When TlLiAs2O6 in P-3, trigonal is calculated with r2SCAN+rVV10, the bulk modulus is 55 GPa. When aluminum diboride in P6/mmm, hexagonal is calculated with r2SCAN meta-GGA, the bulk modulus is 194 GPa. As measured, it has a bulk modulus of 170 GPa. When Tc3Al intermetallic in P4/mmm, tetragonal is calculated with r2SCAN meta-GGA, the bulk modulus is 258 GPa. When manganese(VI) oxide in P4/mmm, tetragonal is calculated with r2SCAN+U, the bulk modulus is 147 GPa. When diniobium carbide in Pnma, orthorhombic is calculated with r2SCAN meta-GGA, the bulk modulus is 238 GPa. When digadolinium carbide in Fd-3m, cubic is calculated with r2SCAN meta-GGA, the bulk modulus is 58 GPa. We ran r2SCAN meta-GGA on SrYPb intermetallic in I4/mmm, tetragonal (spin polarisation off) and found that its bulk modulus is 36 GPa. We ran r2SCAN meta-GGA on 2H-tungsten disulfide in P6_3/mmc, hexagonal and found that its bulk modulus is 44 GPa. Experimentally, WS2 (P63/mmc) has a bulk modulus of 61 GPa. We ran r2SCAN+rVV10 on HgAgTlTeSe in Pnma, orthorhombic (spin polarisation off) and found that its bulk modulus is 40 GPa. We ran r2SCAN meta-GGA on the zirconium lead selenide Zr6Pb2Se in P-62m, hexagonal and found that its bulk modulus is 114 GPa. When ScPtAl intermetallic in Pnma, orthorhombic is calculated with r2SCAN meta-GGA, the bulk modulus is 136 GPa. We ran r2SCAN+rVV10 on SrCaS2 in R-3m and found that its bulk modulus is 58 GPa.